Formula & Space group & Theory & Computed absorber band gap in the cell [eV] \\
\hline
As$_2$BaGaLiO$_5$Sc$_2$Sr$_2$ & Cmme & HSE06, with r2SCAN's spin-orbit correction & 1.89 \\